First-principles data

compound, case, functional, remark, result
gas-phase reaction SiCl3(NHiPr) → SiCl3(NH2) + propene, -, PBE0-D3(BJ), -, "imaginary frequency of the transition state (absolute value) 1611 1/cm; length of the C-H bond being cleaved at the first-order saddle point 1.268 Å; length of the N-C bond being cleaved at the first-order saddle point 2.254 Å; d_TS(N-H), forming bond 1.511 Å"
elementary step SiH2F2* + * → SiHF2* + H* on TaSi2(10-12) with Si termination, -, harmonic transition-state theory on RPBE//rev-vdW-DF2, -, "log10 of the forward rate constant in s⁻¹ at 200 °C 12.6; log10 of the forward rate constant in s⁻¹ at 300 °C 12.7; log10 of the forward rate constant in s⁻¹ at 400 °C 12.8; log10 k_b (s⁻¹ per site, unit coverages) at 300 °C 10.7; log10 γ at 300 °C, γ = reaction probability per gas-surface collision -3.5"
fcc Cu Σ3(112)[1-10] symmetrical tilt grain boundary with Co solute, "lowest-energy site, one solute atom per 0.63 nm²", r2SCAN, -, shortest Co-Cu distance from the solute 2.47 Å; Bader partial charge of the Co impurity atom 0.22 e; Hirshfeld-partitioned magnetic moment of solute Co 1.86 Bohr magnetons; Voronoi cell volume of the Co solute 12.0 Å3
"GaAs(001)-β2(2×4), clean", "neutral P atom on As's site, in-plane supercell area 2.55 nm²", r2SCAN+rVV10, -, average P–host bond length in the topmost atomic layer 2.37 Å; mean length of the P atom's bonds to the host (in the third atomic layer (a fourfold site)) 2.35 Å; mean length of the P atom's bonds to the host (in the third atomic layer (a threefold site next to one anion)) 2.37 Å; mean length of the P atom's bonds to the host (in the fifth atomic layer) 2.36 Å; mean length of the P atom's bonds to the host (in the seventh atomic layer) 2.37 Å
low-cristobalite SiO2(101) (single-silanol coverage: 4.9 nm⁻²), "band of the Si-O stretch of O bonded to Hf and Si (mixed with the Hf-O stretch of O bonded to Hf and Si; one mode per cell) at the reacting site after the step O-H* + HfBr4 → O-HfBr3* + HBr, 1.6 nm² per periodic cell", PBEsol, "not checked against measurements; the product may have lower forms; rough, from few k-points", "infrared intensity per cell, sum of the two in-plane polarizations 280 km/mol"
α-Al2O3, "substitutional N impurity at the O site, charge 0, spin 1/2, about C2 symmetry, nucleus: O with 4 Al at 1.86 to 2.02 Å, 2.69 Å from the atom with the most spin, mean of 2 alike", HSE06, -, site-projected net spin of p character (PAW sphere) 0.031 electrons
"SiMe3(OEt) adsorbed on 4H-SiC(0001), with one OH on each top Si atom", associative (non-dissociative) adsorption at 1.02 nm⁻², r2SCAN+rVV10, not checked against measurements; an idealized termination, "energy of adsorption, negative when adsorption is favorable -0.59 eV"
formation of cyclo[CH2CH2CH2CHCHCH]* and H* from cyclo[CH2CH2CH2CH2CHCH]* on the TiN(100) facet with N/Ti termination, -, rev-vdW-DF2, -, "transition-state C–H bond length for the bond being broken 1.50 Å; rigid-slab imaginary frequency at the first-order saddle point, given as a positive number 1029 1/cm; total net Bader charge of the adsorbed species in the TS geometry -0.17 e; ZPE correction to the forward barrier -0.16 eV"
InEt3 adsorbed on bare wurtzite ZnO(10-10), "coverage 0.75 per nm², intact", r2SCAN+rVV10, "partly dissociated, with a bond stretched by over 18%; at best metastable, as a reacted form is lower in r2SCAN+rVV10", length of the shortest adsorbate-to-surface In-O bond 2.18 Å; length of the shortest adsorbate-to-surface C-Zn bond 2.08 Å; largest adsorption-induced change in In-C bond length 0.415 Å; largest adsorption-induced change in C-H bond length 0.011 Å
the reaction ring-C5* → CCCCC* on Ru(0001), ring-C5: a ring of bare carbon atoms, RPBE//rev-vdW-DF2, not checked against measurements, reaction energy with each species adsorbed separately -1.51 eV
Si(100)-(2×1) with one F on each dimer atom and adsorbed CF2, associative (non-dissociative) adsorption at 0.85 nm⁻², r2SCAN+rVV10, "at best metastable, as a reacted form is lower in r2SCAN+rVV10", slab deformation energy 0.02 eV; deformation energy of the adsorbate 0.01 eV; adsorbate-surface interaction energy E_int at the adsorbed geometry -0.41 eV; dispersion component of the adsorption energy from the nonlocal correlation functional -0.13 eV; ZPE change on adsorption 0.04 eV; highest adsorbate harmonic frequency 1246 1/cm
NiCp adsorbed on Al/Ni-terminated NiAl(110) precovered with 1.8 Ni(Cp) per nm², 1.64 nm² cell, RPBE//rev-vdW-DF2, the same calculation in rev-vdW-DF2 missed its lab check on clean surfaces; the clean surface's cell may differ in width, ΔE_ads relative to the clean surface (positive = weaker adsorption) 0.30 eV